Simulation summary

Crystal; Symmetry; System; Functional; Remark; Formation energy [eV]
CN₃Nb₃Ti; Pm3̄m; neutral N vacancy (V_N), 32-atom cell, from the pure elements; DFT-HSE06; doubtful: it includes the strain energy of another functional's geometry; 1.71
FeIr₃Zn₂; Cmmm; neutral Zn-on-Fe antisite defect (Zn_Fe), 36-atom cell, from the pure elements; DFT-r2SCAN; -; 0.32
AlBiMg₂O₆; R3; neutral Mg vacancy (V_Mg) (site 2 of 2), 40-atom cell, from the pure elements; DFT-PBEsol; -; 8.81
AgCu₃P₄Sr₂; P4̄m2; neutral Cu-on-P antisite defect (Cu_P) (site 1 of 3), 30-atom cell, from the pure elements; vdW-DF2; doubtful: it includes the strain energy of another functional's geometry; -0.29
H₆Mg₂Ru; Fm3̄m; neutral Mg-on-Ru antisite defect (Mg_Ru), 72-atom cell, from the pure elements; SevenNet-l3i5 (machine-learned potential); -; 2.50
Mo₂NbS₈V; Cm; neutral S-on-Mo antisite defect (S_Mo) (site 2 of 2), 24-atom cell, from the pure elements; vdW-DF-C09; doubtful: it includes the strain energy of another functional's geometry; 4.39
Ga4Al2PAs5; Pm; neutral Al vacancy (site 1 of 2), 24-atom cell, from the pure elements; PBEsol+D3; doubtful; 3.63
La3Si2N3O4; I-4m2; neutral N vacancy (site 1 of 2), 48-atom cell, from the pure elements; DFT-r2SCAN; -; 3.26
CHfZr; P3m1; neutral Zr vacancy (V_Zr), 27-atom cell, from the pure elements; mBEEF; doubtful: it includes the strain energy of another functional's geometry; 4.49
ZrMo2Se4Te2; -; neutral Mo vacancy (next to 5 Se and 1 Te) in a sheet, 27-atom cell, from the pure elements; DFT (LDA); doubtful: it includes the strain energy of another functional's geometry; 4.13
CdO₆SnW; P4₂nm; neutral O vacancy (V_O) (3-fold site), 36-atom cell, from the pure elements; optPBE-vdW; -; 3.16
Sc₄SiZn₃; R3̄m; neutral Sc-on-Zn antisite defect (Sc_Zn) (next to 8 Sc, 3 Si and 3 Zn), 32-atom cell, from the pure elements; DFT-PBEsol; -; 1.32
CoInSb; F4̄3m; neutral In-on-Co antisite defect (In_Co), 24-atom cell, from the pure elements; r2SCAN+rVV10; -; 1.25
Ga₈N₃P₃Sb₂; Pm; neutral Li interstitial (Liᵢ), 32-atom cell, from the pure elements; DFT-HSE06; doubtful: it includes the strain energy of another functional's geometry; -0.65
Al₁₂NiRu; Amm2; neutral Ru self-interstitial (Ruᵢ), 28-atom cell, from the pure elements; DFT-HSE06; doubtful: it includes the strain energy of another functional's geometry; -0.69
Al₅CuHf; P4/mmm; neutral Hf vacancy (V_Hf), 28-atom cell, from the pure elements; r2SCAN-L; doubtful: it includes the strain energy of another functional's geometry; 0.90
AgAl₅Ga₂; C2/m; neutral Ag-on-Al antisite defect (Ag_Al) (site 4 of 4), 32-atom cell, from the pure elements; DFT-r2SCAN; -; -0.04
Al₅Co₂IrNi₂; P4mm; neutral Co-on-Ir antisite defect (Co_Ir), 40-atom cell, from the pure elements; DFT-r2SCAN; -; 0.99
Pt₂Ta₅Ti; P4̄m2; neutral Ta-on-Ti antisite defect (Ta_Ti), 32-atom cell, from the pure elements; DFT-r2SCAN; -; 0.56
Hg₃MgSe₂Te₂; Cmm2; neutral Hg-on-Mg antisite defect (Hg_Mg), 32-atom cell, from the pure elements; DFT-PBEsol; -; 1.59
PtPdSi2; P21/m; neutral Pt vacancy, 32-atom cell, from the pure elements; DFT-PBEsol; -; 2.36
Al₈CuIrPt₂; C222; neutral Cu-on-Pt antisite defect (Cu_Pt) (next to 8 Al and 2 Ir), 36-atom cell, from the pure elements; SevenNet-0 (machine-learned potential); -; 1.87
In3AlAs4; R-3m; neutral As vacancy (next to 3 Al and 3 In), 32-atom cell, from the pure elements; PET-OMAD-S (machine-learned potential); -; 0.69
TiPtSe3Te; P3m1; neutral Se vacancy (site 1 of 3), 24-atom cell, from the pure elements; rVV10; -; 2.38